Calculated properties

| formula | space group | system | method | result |
|---|---|---|---|---|
| ordered W0.5Mo0.5O3 | - | 2D sheet, uniaxial strain of +1.2% parallel to the shortest primitive vector | DFT (PBE) | energy relative to the unstrained cell 1.154 meV/atom; uniaxial stress, positive in tension 1.997 N/m |
| sillimanite (Al2SiO5) | Pnma | -1% uniaxial strain along [001] | rigid-ion Morse (force field) | energy relative to the unstrained cell 0.790 meV/atom; uniaxial stress, positive in tension -2.508 GPa |
| aluminum orthoniobate | Cmmm | (010) in-plane biaxial strain of +2.4% | MACE-MPA-0 (machine-learned potential) | energy relative to the unstrained cell 17.43 meV/atom; mean in-plane stress, positive in tension 10.51 GPa |
| cubic barium zirconium oxide | Pm-3m | [111] axis strained uniaxially by +1.6% | rigid-ion Morse (force field) | energy relative to the unstrained cell 2.512 meV/atom; uniaxial stress, positive in tension 3.416 GPa |